Calculated properties

Ba<sub>2</sub>TiSe<sub>4</sub>, thin (100)-oriented layer, roughly 7 angstroms thick, using the ordered phase's crystallographic axes, outermost selenium atoms replaced by sulfur by HISS → E<sub>vac</sub> − E<sub>CBM</sub> 3.9 eV